PBEsol ΔSCF on r2SCAN geometries gives Sn replacing Hf neighboring Sc replacing Hf in m-hafnia (charge -1, atom: Sc with 7 O at 2.06 to 2.33 Å, part of the defect) (remark: such values missed their lab check, which had only other elements) a ΔEB(Sc 2p) relative to Sc_Hf (q = -1) of 0.03 eV.
r2SCAN ΔSCF predicts that Ti replacing Hf neighboring Sc replacing Hf in ordered Hf0.5Zr0.5O2 (Pc, monoclinic) (polar orthorhombic phase, Hf and Zr in alternate (001) planes, charge -1, atom: Sc with 7 O at 2.05 to 2.34 Å, part of the defect) (remark: such values missed their lab check, which had only other elements) has a ΔEB(Sc 2p) relative to Sc_Hf (q = -1) of 0.08 eV, an initial-state contribution to the Sc 2p core-level shift relative to substitutional Sc on the Hf site in charge state -1 of 0.10 eV and a final-state component of the Sc 2p CLS (vs. Sc_Hf with q = -1) of -0.02 eV.
r2SCAN ΔSCF predicts that Al on Sc's site next to interstitial H in cubic Sc2O3 (Ia-3) (charge +1, on the Sc site with 6 O at 2.12 Å, atom: Sc with 6 O at 2.06 to 2.24 Å and 1 H at 2.18 Å, 2.2 Å from the defect) (remark: such values missed their lab check, which had only other elements) has a Sc 2p XPS chemical shift vs. the equivalent site in the defect-free crystal of 0.25 eV, a Sc 2p core-level binding energy shift relative to the average over Sc sites in the perfect crystal of 0.23 eV, an initial-state Sc 2p binding-energy shift with respect to the corresponding site in the pristine crystal of 0.28 eV and a final-state relaxation contribution to the Sc 2p BE shift from the perfect-lattice value at the same site of -0.03 eV.
PBEsol ΔSCF on r2SCAN geometries predicts that Sc replacing Ga neighboring Mg replacing Ga in hexagonal gallium(III) nitride (charge -1, atom: Sc with 4 N at 2.03 to 2.07 Å, part of the defect) (remark: such values missed their lab check, which had only other elements) has a ΔEB(Sc 2p) relative to Sc_Ga (q = 0) of -0.52 eV.